r²SCAN+rVV10 predicts that a shorted capacitor of polar (Pca21) Hf0.5Zr0.5O2 (111) between Pt(111) electrodes (6 cation planes thick, ordered alloy, fcc Pt strained to fit the film, abrupt single-domain model, polarization counted from cubic fluorite, with 1 O removed for each outermost cation at its top interface, polarized away from the top interface, at the interface that the polarization points toward) (remark: not checked against measurements) has a number of contacts per unit area between film Zr and electrode Pt atoms of 13.3 per nm², a shortest contact distance between film Zr and electrode Pt atoms of 2.90 Å and an interatomic distance averaged over Zr(film)···Pt(electrode) contacts of 3.24 Å.